Calculated properties

1. HfO2 in Pca21, -2% biaxial strain in the (001) plane: HSE calculated bandgap 6.04 eV; vs lab value: unstrained HfO2 (amorphous): band gap 5.7 eV (electron energy loss spectroscopy)
2. TiCu3S4 in P-43m: GGA-PBEsol electrical resistivity at 300 K 132.7 μΩ cm
3. HfV2N (hafnium vanadium nitride) in P4/nmm, on the lattice of TiV2N: r²SCAN average DOS within approximately ±0.2 eV of the Fermi level 0.846 states/eV per atom
4. In2SSeTe in Cm: r²SCAN electron effective mass 0.17 m₀